First-principles data

HSE06 hybrid DFT predicts that CaGa2AsPO7 in R3, #146 has an average volume per atom of 15.1 Å3/atom.